Simulation summary

Crystal	Symmetry	System	Functional	Remark	⁵⁷Fe hyperfine principal value of smallest magnitude [MHz]	Principal value of A(⁵⁷Fe) with the middle absolute value [MHz]	Principal ⁵⁷Fe hyperfine coupling constant of largest magnitude [MHz]	Core polarisation contribution to the ⁵⁷Fe Fermi contact coupling [MHz]
wurtzite GaN	P6_3mc	Ca_{Ga}–Fe_{Ga} complex, charge 0, spin 2, about Cs symmetry, nucleus: Fe with 4 N at 1.82 to 1.95 Å, part of the defect and with the most spin	hybrid DFT (HSE06)	transition-metal guests' couplings missed their lab check; the orbital term is left out, and may be large	-11.6	-13.3	-16.9	-30.2
monoclinic Ga2O3	-	Fe_{Ga}–Li_{Ga} complex, charge 0, spin 5/2, on the Ga site with 4 O at a mean 1.84 Å and the Ga site with 6 O at a mean 2.00 Å, about C1 symmetry, nucleus: Fe with 6 O at 1.73 to 2.11 Å, part of the defect and with the most spin	hybrid DFT (HSE06)	transition-metal guests' couplings missed their lab check; the orbital term is left out, and may be large	-10.9	-12.0	-21.5	-24.5
wurtzite AlN	P6_3mc	Fe_{Al}, charge 0, spin 5/2, about C3v symmetry, nucleus: Fe with 4 N at 1.95 to 1.97 Å, part of the defect and with the most spin	hybrid DFT (HSE06)	transition-metal guests' couplings missed their lab check; the orbital term is left out, and may be large	-15.2	-15.3	-15.3	-27.2